Computed values

DFT-PBEsol predicts that monoclinic NaRbI₂O₆ (Pm, monoclinic) has a lowest zone-center optical phonon frequency (negative if imaginary) of -50.41 cm⁻¹, an average high-frequency dielectric constant of 3.898 and a zero-frequency electronic refractive index (directional average) of 1.974.

DFT-r2SCAN gives trigonal cesium rubidium sodium arsenide (Cs₃RbNa₂As₂) (P3m1, trigonal) a lowest zone-center optical phonon frequency (negative if imaginary) of 35.77 cm⁻¹.

PET-OMat-S (machine-learned potential) predicts that Zr3Bi2 (R-3m) (on the lattice of Ti3Bi2) has a lowest zone-center optical phonon frequency (negative if imaginary) of 44.97 cm⁻¹.

DFT-HSE06 predicts that tetragonal strontium iron cobalt silicide (SrFeCoSi₂) (I-4m2, tetragonal) ((001)-plane biaxial strain: +2.25%, cell clamped out of plane) has a lowest zone-center optical phonon frequency (negative if imaginary) of 133.8 cm⁻¹.